Calculated properties

gallium- and scandium-doped Pca2_1 ZrO2 with the two dopants on 6.25% and 6.25% of the cation sites respectively and 3.12% of the O sites vacant for charge compensation, fully relaxed, one Zr28Ga2Sc2O62 special quasirandom structure (SQS), single-domain, x_1 along the long axis and x_3 along P, with P referenced to fluorite | DFT (LDA) (remark: not checked against measurements; the polar phase is strongly distorted; uncertain, as one strain is very soft; functionals disagree widely) | d33: -23.8 pm/V
diamond cubic Si, complex of a substitutional tin impurity and a substitutional indium impurity (SnSi–InSi), charge 0, spin 1/2, about C3v symmetry, nucleus: Si with 4 Si at 2.35 to 2.36 Å, 3.76 Å from the atom with the most spin, mean of 3 alike | DD-PBE0 on HSE06 geometries | Voronoi atomic spin population ρ: 0.029 electrons
bare TiN(100), C atom (in CO; bonded to O, and to Ti of the surface) of the adsorbed product of the step Ru(dmbd)(CO)3 → Ru(dmbd)(CO)2* + CO* (dmbd = 2,3-dimethylbutadiene), coverage 0.86 per nm² | PBEsol ΔSCF on r2SCAN+rVV10 geometries (remark: its lab check passed, but had no case like this; the product may have lower forms) | C 1s BE (vs. EF, one-point calibration to experiment): 285.92 eV
amorphous Ga-Zn-O with Ga:Zn = 1:5, Zn atom (neighbours O at 1.94, 1.96 and 1.99 Å; H at 1.75 Å; nearest metal Zn at 2.77 Å; 1.75 Å from the defect) at interstitial H (charge 0; as H on metal; nearest metals Zn at 1.7 Å, Zn at 1.7 Å, Zn at 2.4 Å, Ga at 3.0 Å and Ga at 3.3 Å) | LAK on r2SCAN geometries (remark: a learned potential made the glass; this form is never the stable one in HSE06) | s-orbital spin population in the atom's PAW sphere: -0.003 electrons | p-electron spin moment of the atom within its PAW sphere: 0.016 electrons | net spin of d character in the atom's projector augmented-wave sphere: 0.041 electrons
Al(CH3)F2_ads → Al(CH3)F_ads + F_ads on aluminum-terminated Al3Ta(110) | rev-vdW-DF2 | length of the breaking Al-F bond in the transition state: 2.66 Å | magnitude of the imaginary vibrational wavenumber at the saddle point, slab kept rigid: 106 cm⁻¹ | ΔE_ZPE‡ for the forward reaction: -0.02 eV
the gas-phase reaction Mo(CO)5 + Si(OH)(NH2)3 → MoH(OSi(NH2)3)(CO)5, second reactant: a molecular model of a silanol on nitride; surface modeled: silicon nitride | ωB97X-D3(BJ) | ΔS‡(298 K, 1 bar) relative to separated reactants on the singlet surface: -176.2 J/(mol K) | ZPVE term in the enthalpy barrier for the singlet channel with respect to infinitely separated reactants: -10.6 kJ mol⁻¹
In2O3 (Ia-3) with Nb on 6.25% of the In sites (1.9×10²¹ cm⁻³), periodic array of neutral dopants, site beside 6 O, at the undoped r2SCAN lattice, site symmetry 2 | DFT-r2SCAN (remark: the same calculation in HSE06 missed its lab check; another form is close in energy, and other methods may prefer it) | relative change in optical effective mass due to spin-orbit coupling for the undoped host with rigid bands at the same electron density: 0.0 %
amorphous Si2N2O substrate exposing 1.7 NH2, 3.4 OH and 3.4 NH sites per square nanometer, reaction N-H* + HfCp(NMe2)3 → N-Hf(C5H5)(NMe2)2* + HNMe2 (HfCp(NMe2)3 = (cyclopentadienyl)tris(dimethylamido)hafnium), in-plane cell area 1.18 nm², pressure of the gas 10 Pa | transition-state theory on optB88-vdW//r2SCAN+rVV10 (remark: r2SCAN+rVV10 missed its lab check on sticking probabilities; a lower path may exist; its edge-sharing tetrahedra may be unusually reactive; one patch of a glass that a learned potential made; the slab has a lower form; with estimated vibrations) | common logarithm of the forward reaction rate coefficient (per second, from the adsorbed state) at 250 °C: 7.1
F atom loss from gaseous SiF2ClI to form SiFClI | r2SCAN-D4//ωB97X-D3(BJ) (remark: not checked against measurements) | bond dissociation energy D_0: 6.43 eV
V_O defect in the interface region of a-HfO2 on a-InGaZnO4, 5.6 Å into the amorphous HfO2 from interface 2, total charge +1, reaction: H in the O vacancy → the vacancy + H on a nearby anion | r2SCAN + harmonic transition-state theory (remark: one path at one site in one model; may include a change elsewhere in the stack; only H's modes are counted; no tunnelling; not checked against measurements) | hydrogen/deuterium rate ratio of the forward reaction at 125 °C: 1.9 | hydrogen/deuterium rate ratio of the forward reaction at 400 °C: 1.6
a-SiO2 slab with 4.1 surface OH per nm², reaction [CHO2]* + Ru(tmm)(CO)3 → [CHO2]Ru(tmm)(CO)2* + CO (Ru(tmm)(CO)3 = tricarbonyl(trimethylenemethane)ruthenium) at a full inhibitor layer of HCOOH (bound by HCOOH + OH* → CHO2* + H2O; 4.1 per nm²), in-plane cell area 1.45 nm², pressure of the gas 10 Pa | transition-state theory on rev-vdW-DF2//r2SCAN+rVV10 (remark: not checked against measurements; an unconfirmed saddle; one patch of a glass that a learned potential made; the slab has a lower form; with estimated vibrations) | common logarithm of the forward reaction rate coefficient (per second, from the adsorbed state) at 250 °C: -6.2
CH3CH(CH3)OH adsorbed on Ru(0001) precovered with 1.9 (EtCp) per nm², 1.59 nm² cell | rev-vdW-DF2 (remark: this method missed its lab check on clean surfaces; the clean surface's cell may differ in width) | adsorption energy relative to that on the clean surface (positive = destabilized): 0.13 eV
gas-phase oxidative addition Mo(CH2CHCH2)Cp(CO) + NH3 → MoH(CH2CHCH2)(NH2)Cp(CO) | transition-state theory with Eckart tunneling on r2SCAN-D4//ωB97X-D3(BJ) (remark: the same calculation in ωB97M-V missed its lab check on rates; may be far slower at low pressure) | log₁₀ of the second-order rate constant (cm³ molecule⁻¹ s⁻¹) in the infinite-pressure limit at 100 °C: -15.8 | log₁₀ of the second-order rate constant (cm³ molecule⁻¹ s⁻¹) in the infinite-pressure limit at 200 °C: -15.4 | log₁₀ of the second-order rate constant (cm³ molecule⁻¹ s⁻¹) in the infinite-pressure limit at 300 °C: -15.1 | log₁₀ of the second-order rate constant (cm³ molecule⁻¹ s⁻¹) in the infinite-pressure limit at 400 °C: -14.9
inner-sphere complexation of [Zn(H2O)6]²⁺ with I⁻ in water to give [ZnI(H2O)5]⁺ and H2O | ωB97M-V/SMD//B3LYP-D4 with 12 explicit outer waters (remark: this method missed its lab check; the method's mean absolute error on like measurements is 1.8 log units) | log10 of the association constant at 25 °C: -0.1 | standard-state reaction Gibbs free energy (25 °C): 0.8 kJ mol⁻¹
pseudomorphic Nb on Al(111) | rev-vdW-DF2 (remark: the same calculation in r2SCAN+rVV10 missed its lab check on wetting; the program warned about an electronic state) | −E_ads per atom for the first monolayer, relative to free atoms (positive = bound): 6.65 eV
LaPd2Si2 (I4/mmm) | TASK (remark: not checked against measurements) | ballistic conductance per unit area across the (001) plane: 0.732 ×10¹⁵ S/m² | ballistic conductance per unit area across the (100) plane: 0.526 ×10¹⁵ S/m² | ballistic conductance per unit area across the (110) plane: 0.512 ×10¹⁵ S/m² | ballistic conductance per unit area across the (101) plane: 0.581 ×10¹⁵ S/m² | ballistic conductance per unit area across the (111) plane: 0.540 ×10¹⁵ S/m² | direction-averaged specific Sharvin conductance: 0.612 ×10¹⁵ S/m²
gas-phase dissociative electron attachment e⁻ + GeH2(iBu) → GeH2 + iBu⁻ | PBE0-D3(BJ)//ωB97X-D3(BJ) (remark: not checked against measurements) | thermodynamic threshold (T = 0 K): 2.18 eV
amorphous SiC:H dielectric whose H atomic fraction is 42% (represented by Si40C44H60), reaction Si-Si + H2 → Si-H + H-Si of one molecule with one Si-Si bond, representative site, bond length 2.41 Å, first shell of attacked Si: 3 C + 1 Si, first shell of leaving Si: 3 C + 1 Si at 100°, 104°, 118° to the bond | rev-vdW-DF2 on r2SCAN+rVV10 geometries (remark: barely checked against measurements; the glass is a bond-switching model; other bonds change too; probably about 0.2 eV too low, to judge by coupled cluster on molecules; the highest of 4 saddles; the molecule is no longer intact at the start; the search may have missed a lower form) | ETS − E(lowest state of the molecule beside the bond): 2.05 eV
the gas-phase reaction PbEt2 → PbHEt + C2H4 | ωB97M-V//PBE0-D3(BJ) (remark: not checked against measurements) | heat of reaction at 298 K (ΔH, negative if exothermic): 99.8 kJ mol⁻¹ | ΔGr at 298 K and 1 bar: 54 kJ mol⁻¹ | ΔGr at 500 K and 1 bar: 21 kJ mol⁻¹ | ΔGr at 700 K and 1 bar: -12 kJ mol⁻¹
first transition state in the aqueous cleavage of the Si-N bond of Si(NH2)2(OH)-N(SiH3)2 (a cluster model of silicon nitride) by water, 3 further explicit waters, in pure water, associative path; at this point: Si-O forms and 2 H transfers | B3LYP-D4/C-PCM | internuclear distance of the scissile Si–N bond to the leaving group: 1.756 Å | absolute value of the imaginary frequency: 830 cm⁻¹ | d(Si–O) of the forming bond: 2.090 Å | ∠(incoming group···central atom–leaving group): 90 deg
Mg_Al at the Σ5 (210)[001] STGB in L1₂ Al3Sc, 1.12 nm² per solute atom | DFT-r2SCAN (remark: not checked against measurements) | energy of the solute at its most stable segregation site minus that on a substitutional site in bulk Al3Sc: -0.19 eV
hydroxylated wurtzite ZnO(0001) (5.6 bridging OH/nm²), surface Zn atom (bonded to 4 O; 1.2 Å below the adsorbate-free surface's top heavy atom; one of 3 alike) beside the adsorbed product of the step O-H* + InMe3 → O-InMe2* + CH4, surface coverage 0.92 nm⁻² | r2SCAN+rVV10 (remark: the slab has an unscreened polarization field; the product may have lower forms) | shortest Zn–O bond: 1.96 Å | length of the longest zinc–oxygen bond: 2.06 Å
adsorbed NH2 on Si–Ti-terminated C54-TiSi2(131) (lattice constants ordered a < b < c) | rev-vdW-DF2 (remark: this method missed its lab check) | formation energy referenced to gas-phase NH3 and H2: -1.11 eV
amorphous oxide with a metal composition of In:Ga:Zn = 1:3:6, In atom (neighbours O at 2.03, 2.05, 2.09 and 2.17 Å; nearest metal Zn at 3.01 Å; 3.83 Å from the defect) at an O vacancy (charge +1; the missing O was bonded to 1 In, 1 Ga and 1 Zn; nearest metals In at 2.1 Å, Ga at 2.2 Å, Zn at 2.4 Å, Zn at 3.2 Å and Ga at 3.2 Å) | HSE06 on r2SCAN geometries (remark: a learned potential made the glass; it may ionize in a larger cell; this form is never the stable one in HSE06) | s-orbital spin population in the atom's PAW sphere: 0.006 electrons | p-electron spin moment of the atom within its PAW sphere: 0.002 electrons | net spin of d character in the atom's projector augmented-wave sphere: 0.000 electrons